First-principles data

Formula, Symmetry, System, Functional, Electronic density of states near the Fermi level (within about 0.2 eV) [states/eV per atom]
monoclinic HfTiSi2, P2_1/m, -2.4% uniaxial strain along [100], optB88-vdW, 0.275
trigonal Ga2Ge2Te5, P-3m1, -, DFT (LDA), 0.437